DFT results

Within DFT (PBEsol), ordered ZnS0.8Se0.2 [R3m] is found to have a volume of 20 Å³ per atom.